revPBE run on SnGeO4 in P21/c, (010) surface, 7.0 Å film finished: surface formation energy = 0.73 J/m2
TPSS run on CaPbTe2 in R-3m, (11-20) surface plane, film thickness 9.0 Å (remark: doubtful: it includes the strain energy of another functional's geometry) finished: surface formation energy = 0.40 J/m2
SevenNet-l3i5 (machine-learned potential) run on AuZn in P63/mmc, (10-10) surface, 6.8 Å film finished: surface formation energy = 0.50 J/m2
DFT-LDA run on CuPt-ordered InGaP2 in R3m, (11-20) surface plane, film thickness 7.9 Å (remark: doubtful: it includes the strain energy of another functional's geometry) finished: surface formation energy = 0.84 J/m2
PW91 run on PtNiGeSi in Pmn21, (100) surface plane, film thickness 3.5 Å (remark: doubtful: it includes the strain energy of another functional's geometry) finished: surface formation energy = 0.98 J/m2
PBE+D3(BJ) run on beta-NaFeO2-type magnesium silicon nitride, (010) surface plane, film thickness 6.5 Å (remark: doubtful: it includes the strain energy of another functional's geometry) finished: surface formation energy = 2.40 J/m2
GGA-PBE run on hcp Au in P63/mmc, (0001) surface, 12.2 Å film (remark: doubtful: it includes the strain energy of another functional's geometry) finished: surface formation energy = 0.62 J/m2; vs observed: Au (Fm-3m): mean surface energy 1.41 J/m² (near melting point)
GGA-PBE run on GaAlSb2 in Pmc21, (010) surface, 22.7 Å film finished: surface formation energy = 0.46 J/m2
GGA-PBEsol run on Hf3C2N in I4/mmm, (001) surface plane, film thickness 20.6 Å finished: surface formation energy = 2.04 J/m2
GGA-PBEsol run on ZrTiSn2 in Pmn21, (100) surface plane, film thickness 6.3 Å finished: surface formation energy = 1.32 J/m2
PET-OMAD-S (machine-learned potential) run on CsCNS in Pnma, (100) surface plane, film thickness 12.3 Å finished: surface formation energy = 0.10 J/m2
GGA-PBEsol run on ReSTe in F-43m, (001) surface plane, film thickness 10.0 Å finished: surface formation energy = 0.65 J/m2
AM05 run on PbSi2Ge3 in Imm2, (010) surface plane, film thickness 18.4 Å (remark: doubtful: it includes the strain energy of another functional's geometry) finished: surface formation energy = 0.95 J/m2
PBEsol+D3 run on Na2ZnSnO4 in C2/m, (010) surface plane, film thickness 6.3 Å (remark: doubtful: it includes the strain energy of another functional's geometry) finished: surface formation energy = 1.70 J/m2
MACE-MPA-0 (machine-learned potential) run on delafossite PdCoO2, (11-20) surface plane, film thickness 8.6 Å finished: surface formation energy = 0.92 J/m2
GGA-PBE run on CaHfO2F2 in R3m, (11-20) surface plane, film thickness 5.5 Å (remark: doubtful: it includes the strain energy of another functional's geometry) finished: surface formation energy = 0.53 J/m2
SevenNet-l3i5 (machine-learned potential) run on Hf2Ti2CN in Cmmm, (010) surface, 7.6 Å film finished: surface formation energy = 1.62 J/m2
DFT-LDA run on MgZnSe2 in P63mc, (10-10) surface plane, film thickness 10.8 Å finished: surface formation energy = 0.64 J/m2
PET-OMAD-S (machine-learned potential) run on ε-Cu3Sn in Pmmn, (100) surface plane, film thickness 6.4 Å finished: surface formation energy = 1.02 J/m2
GGA-PBE run on rock-salt hafnium(III) nitride in Fm-3m, (001) surface plane, film thickness 6.8 Å finished: surface formation energy = 1.47 J/m2
r2SCAN+D3(BJ)-ATM run on ScTe2Sb3Se in R3m, (11-20) surface plane, film thickness 10.4 Å (remark: doubtful: it includes the strain energy of another functional's geometry) finished: surface formation energy = 0.29 J/m2
GGA-PBEsol run on TiV3O8 in Immm, (001) surface plane, film thickness 9.8 Å (remark: doubtful: it includes the strain energy of another functional's geometry) finished: surface formation energy = 0.64 J/m2
GGA-PBEsol run on TaNbN2 in P-3m1, (10-10) surface, 7.5 Å film finished: surface formation energy = 2.41 J/m2
PET-OMat-S (machine-learned potential) run on Na2S in Pnma, (001) surface, 4.2 Å film finished: surface formation energy = 0.29 J/m2
DFT-LDA run on rhombohedral yttrium oxide fluoride, (0001) surface plane, film thickness 12.5 Å (remark: doubtful: it includes the strain energy of another functional's geometry) finished: surface formation energy = 1.29 J/m2
PET-OMAD-S (machine-learned potential) run on ZrTiSi4 in Amm2, (010) surface, 7.2 Å film finished: surface formation energy = 1.99 J/m2
PW91 run on Zn2SeTe in R3m, (11-20) surface plane, film thickness 6.3 Å (remark: doubtful: it includes the strain energy of another functional's geometry) finished: surface formation energy = 0.27 J/m2
GGA-PBE run on Al4P2AsSb in Cm, (010) surface plane, film thickness 6.1 Å finished: surface formation energy = 0.71 J/m2
GGA-PBEsol run on Si3GeC2 in Cc, (010) surface plane, film thickness 5.1 Å finished: surface formation energy = 1.55 J/m2
PET-MAD-S 1.6 (machine-learned potential) run on L10 PdAu in P4/mmm, (110) surface, 6.0 Å film finished: surface formation energy = 1.36 J/m2
GGA-PBE run on cadmium indium selenide (CdIn2Se4) in I-42m, (101) surface plane, film thickness 5.3 Å finished: surface formation energy = 0.38 J/m2
SevenNet-l3i5 (machine-learned potential) run on silicon(IV) oxide (SiO2) in I41/amd, (100) surface plane, film thickness 7.1 Å finished: surface formation energy = 0.97 J/m2; vs observed: SiO2 (phase not stated): mean surface energy 0.287 J/m²